| compound | symmetry | system | method | Voronoi spin population of the atom [electrons] |
|---|---|---|---|---|
| 4H-CSi | - | complex of a Sc-on-Si substitution and a vanadium-on-Si substitution, 4H polytype, charge -1, spin 1/2, on the quasi-cubic site of Si and the quasi-cubic site of Si, about C1 symmetry, nucleus: Si with 4 C at 1.83 to 1.91 Å, 3.09 Å from the atom with the most spin | PBEsol on HSE06 geometries | 0.009 |
| monoclinic HfO2 | P2_1/c | complex of an Y-on-Hf substitution and a Zr-on-Hf substitution, charge +1, spin 1, about C1 symmetry, nucleus: Y with 7 O at 2.16 to 2.37 Å, part of the defect, 2.37 Å from the atom with the most spin | DD-PBE0 on HSE06 geometries | -0.005 |